Calculated properties

With BEEF-vdW, we obtain for In2S3 [R-3c] an electron effective mass m* of 0.08 mₑ. With rev-vdW-DF2, we obtain for VTiNbS$_{6}$ [R3] a volume per atom of 18.2 Å^3/atom. Calculations on antifluorite lithium telluride with r2SCAN yield a polycrystalline Poisson's ratio ν (Hill average) of 0.205, a polycrystalline P-wave velocity of 3.959 km s⁻¹, a polycrystalline transverse sound velocity of 2.413 km s⁻¹ and a Debye temperature from elastic constants of 277.9 K. Calculations on Mg$_{3}$NiO$_{4}$ [Cmmm] with PBEsol (remark: doubtful) yield an orientationally averaged effective hole mass (harmonic average) of 2.764 mₑ. Calculations on Zr$_{3}$NbMg$_{2}$C$_{2}$ [P3m1] with WC yield a calculated energy band gap of 0.00 eV. With r²SCAN+D3(BJ), we obtain for C$_{10}$H$_{8}$As$_{3}$O$_{6}$Ta [C2] (remark: doubtful) an orientationally averaged effective hole mass (harmonic average) of 5.927 mₑ. With PET-OMat-S (machine-learned potential), we obtain for GeSi$_{6}$C$_{7}$ [Imm2] a Debye temperature from elastic constants of 1039 K. Calculations on AlB$_{5}$N$_{6}$ [P3m1] (at 6 GPa) with GW (G0W0@PBE) yield a calculated energy band gap of 4.65 eV. Calculations on Ru$_{2}$Rh$_{2}$Cu$_{2}$AlGa [P4mm] with PET-OMat-S (machine-learned potential) (remark: without LO-TO splitting) yield a top zone-centre optical mode of 303 cm-1. Calculations on MoCo2Pt [I4/mmm] with MACE-MPA-0 (machine-learned potential) yield a C$_{44}$ of 177.2 GPa, a polycrystalline Poisson's ratio ν (Hill average) of 0.287, a polycrystalline P-wave velocity of 5.856 km s⁻¹, a polycrystalline transverse sound velocity of 3.200 km s⁻¹ and a Debye temperature from elastic constants of 452.3 K. With PET-OMAD-S (machine-learned potential), we obtain for TlCdSbBr$_{6}$ [P312] a compression modulus of 16 GPa. With r2SCAN, we obtain for PrScSb [I4/mmm] a net magnetization of 1.34 μ_B/atom. With PET-OMAD-S (machine-learned potential), we obtain for La$_{4}$PdO$_{7}$ [C2/m] (+0.5% uniaxial strain along [001]) an energy relative to the unstrained structure of 0.167 meV/atom and a longitudinal stress in uniaxial tension (+) or compression (−) of 0.652 GPa. With PBEsol, we obtain for Ba$_{6}$TiO$_{8}$ [Fm$\bar{3}$m] an electron effective mass m* of 0.63 mₑ. Calculations on ordered Mo$_{0.75}$W$_{0.25}$O$_{3}$ [Cm] with rev-vdW-DF2 yield an E$_{onset}$ (α = 10 μm⁻¹) of 2.861 eV, a 589 nm reflectivity of 23.64 %, a n at 589 nm of 2.893, an optical extinction coefficient at a wavelength of 589 nm of 0.004, a n at 193 nm of 1.685 and an optical extinction coefficient at a wavelength of 193 nm of 1.075. Calculations on ZrPt$_{8}$ [I4/mmm] with OFR2 yield a calculated energy band gap of 0.00 eV. With rev-vdW-DF2, we obtain for NbW2S3Se3 [P3m1] a density of states N(E) averaged over approximately E$_{F}$ ± 0.2 eV of 0.314 states/eV per atom. With HISS, we obtain for Mn$_{3}$Fe$_{2}$Ni$_{2}$ [R3m] a density of states N(E) averaged over approximately E$_{F}$ ± 0.2 eV of 0.563 states/eV per atom. With PBEsol, we obtain for KAgRuCl$_{6}$ [P312] a ΔE$_{f}$ of -0.86 eV per atom. Calculations on C6H8F4Hg2N2 [P-1] with HSE06+D3(BJ) yield a calculated E$_{g}$^dir of 4.000 eV, a Hill shear modulus of 7.89 GPa, a Young's modulus E in the Hill approximation of 21.55 GPa and a polycrystalline Poisson's ratio ν (Hill average) of 0.366. Calculations on Cu$_{5}$AgP [P4/mmm] with r2SCAN yield a 589 nm reflectivity of 59.11 %, a n at 589 nm of 2.285, an optical extinction coefficient at a wavelength of 589 nm of 3.400, a n at 193 nm of 1.233 and an optical extinction coefficient at a wavelength of 193 nm of 1.615. With HSE06, we obtain for NaLi$_{2}$Rh$_{3}$Se$_{6}$ [R$\bar{3}$] a volumetric mass density of 6.017 g/cm^3, an average distance from each atom to its closest neighbor of 2.576 angstrom, a lattice parameter a of 6.477 angstrom, a unit-cell parameter c of 18.67 angstrom and an average distance from the Se site to its 6 nearest neighbors of 2.672 angstrom. Calculations on ordered WS$_{1.5}$Se$_{0.5}$ [Cm] (-1.2% biaxial strain in the (100) plane) with r²SCAN+D3(BJ) yield a longest W bond length in the first coordination shell of 2.521 angstrom and an ε$_{⊥}$ (normal to the (100) plane) of 0.633 %. Calculations on Ti$_{4}$CdAg [Pmmn] with HISS yield a calculated energy band gap of 0.00 eV.